Simulation summary

compound; method; Vickers hardness (empirical estimate) [GPa]; longitudinal speed of sound in a polycrystal [km/s]; transverse speed of sound in a polycrystal [km/s]; elastic Debye temperature [K]; experiment
InP; PET-OMAD-S (machine-learned potential); 4.773; 4.709; 2.576; 290.9; microindentation hardness = 4.1 GPa, longitudinal speed of sound = 5.13 km/s (zincblende, 300 K), transverse speed of sound = 3.1 km/s, Debye temperature = 321 K
cubic diamond (C); PET-OMAD-S (machine-learned potential); 71.13; 17.21; 11.51; 2108; microindentation hardness = 100 GPa (diamond), longitudinal speed of sound = 18.6 km/s (diamond), transverse speed of sound = 12.31 km/s (cubic, 298 K, quasi-isotropic), Debye temperature = 1860 K (diamond, approximate value)